Computed values

AcPtAl4Si2 (space group P4/mmm) by r2SCAN => CIE 1976 lightness 78, CIELAB a* 0.00, CIE 1976 b* coordinate 0.00, CIELAB chroma C* 0.00
HfTa5C6 (space group C2/m) by r2SCAN => CIE 1976 lightness 76, CIELAB a* 7, CIE 1976 b* coordinate 28, CIELAB chroma C* 29
Mg2Ir3PdSi4 (space group P-4m2) by r2SCAN => CIE 1976 lightness 80, CIELAB a* 0.00, CIE 1976 b* coordinate 0.00, CIELAB chroma C* 0.00
ScMg3Pt3 (space group Cmmm) by r2SCAN => CIE 1976 lightness 80, CIELAB a* 2, CIE 1976 b* coordinate 12, CIELAB chroma C* 12
PtTe (space group R-3m) by r2SCAN+rVV10 => CIE 1976 lightness 83, CIELAB a* -2, CIE 1976 b* coordinate 6, CIELAB chroma C* 7
MgCu4Sn-type PrMgNi4 by r2SCAN => CIE 1976 lightness 80, CIELAB a* 3, CIE 1976 b* coordinate 9, CIELAB chroma C* 9
Ti6CuSe2 (space group P-62m) by r2SCAN => CIE 1976 lightness 79, CIELAB a* 1, CIE 1976 b* coordinate 4, CIELAB chroma C* 4
LaIn3 (space group I4/mmm) by r2SCAN => CIE 1976 lightness 88, CIELAB a* -3, CIE 1976 b* coordinate 5, CIELAB chroma C* 6
ordered Sc3SiSe0.5S1.5 (space group C2/m) by r2SCAN => CIE 1976 lightness 69, CIELAB a* -1, CIE 1976 b* coordinate 5, CIELAB chroma C* 5
CaAg3Al (space group P63/mmc) by r2SCAN => CIE 1976 lightness 87, CIELAB a* 0.00, CIE 1976 b* coordinate 6, CIELAB chroma C* 6
SrAu4Ge3 (space group P4/mmm) by r2SCAN => CIE 1976 lightness 79, CIELAB a* 1, CIE 1976 b* coordinate 1, CIELAB chroma C* 2
La10Ge4N3 (space group I4/mmm) by r2SCAN => CIE 1976 lightness 73, CIELAB a* -2, CIE 1976 b* coordinate 3, CIELAB chroma C* 3